r2SCAN predicts that V3CP in Cmcm (temperature: 300) has a four-phonon scattering fraction for heat-carrying modes at 300 K from the Boltzmann transport equation with r2SCAN of 3.1 % and a phonon mean free path at which the normalized cumulative κ_L reaches 0.5 (BTE with r2SCAN, T = 300 K) of 34.9 nm.
r2SCAN gives Zr6NiBi2 in P-62m (temperature: 300) a four-phonon scattering fraction for heat-carrying modes at 300 K from the Boltzmann transport equation with r2SCAN of 3.0 % and a phonon mean free path at which the normalized cumulative κ_L reaches 0.5 (BTE with r2SCAN, T = 300 K) of 57.0 nm.